Computed values

r2SCAN on HSE06 geometries gives a substitutional chlorine impurity at the carbon site adjacent to a substitutional titanium impurity at the silicon site in 4H-SiC (4H polytype, charge 0, spin 1/2, on the quasi-cubic site of C and the quasi-cubic site of Si, about Cs symmetry, nucleus: Si with 4 C at 1.83 to 1.90 Å, 3.23 Å from the atom with the most spin, mean of 2 alike) (remark: the ground state is unsure) a net spin on the atom (in its Voronoi cell) of 0.007 electrons.
DFT-HSE06 predicts that a substitutional strontium impurity at the hafnium site adjacent to an oxygen-site vacancy in ferroelectric orthorhombic HfO2 (charge +1, spin 1/2, on the O site with 3 Hf at a mean 2.10 Å, about C1 symmetry, nucleus: Hf with 7 O at 2.05 to 2.26 Å, 2.08 Å from the atom with the most spin) (remark: this charge is never the stable one; the electron may be partly the host's own) has a net spin on the atom (in its Voronoi cell) of -0.014 electrons, a net s spin on the atom (in its PAW sphere) of -0.001 electrons, a net p spin on the atom (in its PAW sphere) of -0.001 electrons and a net d spin on the atom (in its PAW sphere) of -0.013 electrons.